Calculated properties

In₂BaO₂ (#141) | PBEsol | volume per atom 22.9 Å^3/atom
calcium acetylide (#136) | HSE06 | calculated band-gap energy 3.20 eV
YNa₂AgCl₆ (#146) | LDA | calculated band-gap energy 3.45 eV
In₃AlPAs₃ (#8) | r²SCAN | density 6.133 g/cm^3 | average nearest-neighbor distance ⟨dNN⟩ 2.680 angstrom | cell parameter a 13.05 angstrom | b-axis length 3.906 angstrom | c-axis length 6.761 angstrom | angle between the a and c axes of the conventional cell 99.84 °
Nb₂Ta₃HfC₆ (#156) | vdW-DF3-opt2 | enthalpy of formation -0.75 eV per atom
thallium hexafluoroantimonate (#12), biaxial ε∥ = -0.5%, (001) plane | HSE06 | calculated band-gap energy 5.36 eV
RhNiCuAl3 (Amm2) | HSE06 | calculated band-gap energy 0.00 eV
chromium monoboride (#63) | r²SCAN | DOS near EF (about ±0.2 eV) 0.613 states/eV per atom | average band velocity magnitude at EF 3.569 10⁵ m/s | G_Hill 238.4 GPa | isotropic Young's modulus in the Voigt–Reuss–Hill (VRH) scheme 574.9 GPa | isotropic Poisson ratio (VRH) 0.206 | vL (polycrystal) 10.07 km s⁻¹
MoNi3 (P63/mmc) | HSE06 (remark: doubtful: it includes the strain energy of another functional's geometry) | E − E(I4/mmm) 51.67 meV per atom
niobium diphosphide (#12), biaxial ε∥ = -0.5%, (001) plane | r2SCAN+D3(BJ) | strain energy Es 0.786 meV per atom | average in-plane stress (tensile positive) -1.621 GPa
AgRhMo (#44) | PBEsol | volume per atom 14.9 Å^3/atom
Sr3PbO4 (Amm2), +4.5% biaxial strain in the (100) plane, other dimensions held | HSE06 | calculated band-gap energy 2.95 eV
AlClBr₂ (#1) | r2SCAN+D3(BJ) | lowest Γ-point phonon frequency excluding acoustic modes (imaginary reported as negative) 76.44 cm^-1
barium cyanamide (#166), biaxial ε∥ = +0.5%, (0001) plane | G0W0+BSE | EB of the lowest-lying direct exciton 1.343 eV | E_opt (first bright exciton) 4.962 eV | RI at 589 nm (incl. excitons) 1.873
VWCr2 (Fm-3m) | LDA | stiffness matrix element C44 88.72 GPa | isotropic Poisson ratio (VRH) 0.321 | vL (polycrystal) 6.253 km s⁻¹ | transverse acoustic velocity vT in polycrystalline form 3.212 km s⁻¹ | Debye temperature derived from elastic moduli 462.5 K
VAuS₂ (#166) | r²SCAN | stiffness matrix element C13 83.40 GPa | stiffness matrix element C33 377.2 GPa | stiffness matrix element C44 29.39 GPa | isotropic Poisson ratio (VRH) 0.298 | vL (polycrystal) 4.751 km s⁻¹ | transverse acoustic velocity vT in polycrystalline form 2.547 km s⁻¹
TiHfN₂O (#107) | r²SCAN | enthalpy of formation -2.35 eV per atom
Ti₂BaN₃ (#71) | PBEsol | B0 175 GPa
Ga₂CuLiS₄ (#121) | HSE06 | maximum phonon frequency at Γ (simulation cell) 412.4 cm^-1
Pb4Cd2SeTe5 (P3m1) | PET-OMat-S (machine-learned potential) | lowest Γ-point phonon frequency excluding acoustic modes (imaginary reported as negative) 10.12 cm^-1
ordered Sn₀.₅Si₀.₃₇₅Ge₀.₁₂₅ (#8) | BEEF-vdW (remark: doubtful: it includes the strain energy of another functional's geometry) | enthalpy of formation 0.14 eV per atom
Ga₄PAs₂Sb (#25) | PBEsol | B0 67 GPa
Pd2Ni4ZnCd5 (I4/mmm), at 4.5 GPa | HSE12s | calculated band-gap energy 0.00 eV
MgSeO (#198) | PET-OMAD-S (machine-learned potential) | G_Hill 35.85 GPa | isotropic Young's modulus in the Voigt–Reuss–Hill (VRH) scheme 93.72 GPa | maximum phonon frequency at Γ (simulation cell) 540.4 cm^-1 | enthalpy of mixing ΔH_mix from the Pa-3 end members MgO₂ and MgSe₂ -3.985 meV per atom | isotropic Poisson ratio (VRH) 0.307 | vL (polycrystal) 5.358 km s⁻¹